rubidium copper gold chloride Rb₂CuAuCl₆ (I4/mmm), (100) surface plane, 10.5 Å film | r2SCAN meta-GGA | valence band maximum below the vacuum level: 5.99 eV
BaHgAsF (P4/nmm), (100) surface, 4.4 Å film | r2SCAN meta-GGA | valence band maximum below the vacuum level: 3.90 eV
magnesium lutetium titanium oxide MgLu₂TiO₆ (P2₁/c), (010) surface plane, 8.3 Å film | r2SCAN meta-GGA | valence band maximum below the vacuum level: 6.20 eV
Fr-Zn-Bi compound FrZnBi (P6̄m2), (112̄0) surface plane, 4.7 Å film | r2SCAN meta-GGA | valence band maximum below the vacuum level: 3.22 eV